Within SCAN, rock-salt HfN (Fm-3m) is found to have an average DOS within approximately ±0.2 eV of the Fermi level of 0.291 states/eV per atom, an average Fermi velocity of 11.31 10⁵ m/s, an arithmetic mean of the Voigt and Reuss shear moduli of 168.3 GPa, an E_Hill of 423.4 GPa, an elastic stiffness coefficient c11 of 636.0 GPa and an elastic stiffness coefficient c12 of 119.4 GPa. In experiments on it, the shear modulus is 202 GPa (cubic), the Young's modulus is 420 GPa (ceramic, 298 K, 5% porosity), the C11 is 679 GPa (rock salt) and the C12 is 119 GPa (rock salt).